According to r²SCAN, tetragonal Ba2CuGa3Ge4 (space group P-4m2) has a formation energy per atom of -0.39 eV/atom.
According to r²SCAN, orthorhombic CuMnTiS4 (space group Imma) has an absolute value of the nuclear quadrupole coupling constant of manganese of 12.5 MHz, a position of the highest-frequency peak in the manganese NQR spectrum of 3.73 MHz, a Vzz at the Ti nucleus of -1.67 ×10²¹ V/m², an EFG asymmetry parameter η at the Ti site of 0.97, an absolute value of the nuclear quadrupole coupling constant of titanium of 9.97 MHz and a position of the highest-frequency peak in the titanium NQR spectrum of 1.92 MHz.
According to r2SCAN+rVV10, orthorhombic Ba6Au2Zn (space group Fmmm) has an unscreened plasma energy of the conduction electrons of 3.22 eV, a minimum principal-axis bare plasma energy ħω_p,min of 3.05 eV, a lowest plasmon energy of 7.99 eV, a plasmonic quality factor −ε1/ε2 at 633 nm of 0.64, an absorptance averaged over the solar spectrum in the opaque limit of 44 % and a daylight transmission at 10 nm thickness of 49 %.
At the r²SCAN level, tetragonal CrMnCo2 (space group I4/mmm) shows a ratio of absorption cross-section to particle volume for a small sphere suspended in water at wavelengths of 400 to 700 nm of 9.2 μm²/μm³ and a ratio of absorption cross-section to particle volume for a small sphere suspended in water at wavelengths of 700 to 1350 nm of 3.4 μm²/μm³.
According to r2SCAN+rVV10, tetragonal Y5AlTe4 (space group I4/m) has a 11 component of the elastic stiffness tensor in Voigt notation of 131 GPa, a 12 component of the elastic stiffness tensor in Voigt notation of 33.0 GPa, a 13 component of the elastic stiffness tensor in Voigt notation of 16.6 GPa, a 33 component of the elastic stiffness tensor in Voigt notation of 165 GPa, a 44 component of the elastic stiffness tensor in Voigt notation of 23.4 GPa and a 66 component of the elastic stiffness tensor in Voigt notation of 36.3 GPa.
According to r²SCAN, Na3Ta3WN8 (space group R-3m) has an atomic volume of 12.6 Å3/atom.
According to r²SCAN, tetragonal Ca5Cu3 (space group P4/mmm) has a 3d orbital population per Cu atom (occupied states) of 9.9 and an occupied Cu 3d band center relative to the Fermi level of -2.84 eV.
At the r²SCAN level, Cu2MgMnS4 (space group I-42m) shows a calculated electronic band gap of 0.00 eV.
According to r²SCAN, Ti2PSe (space group R3m) has a Ti–P nearest-neighbor distance of 2.43 Å and a Ti–Se nearest-neighbor distance of 2.66 Å.
According to r²SCAN, tetragonal Pu4Cl5F4 (space group I4/m) has a formation energy per atom of -3.06 eV/atom.
At the r²SCAN level, La2Ni4Si3P (space group P4mm) shows an interband ε2 at 3 eV of 11 and an interband ε2 at 5 eV of 10.
According to r²SCAN, orthorhombic BaCaPtSi3 (space group Fmmm) has an average QTAIM charge of Ba of 1.26 e, an average QTAIM charge of Ca of 1.44 e, an average QTAIM charge of Pt of -1.60 e and an average QTAIM charge of Si of -0.37 e.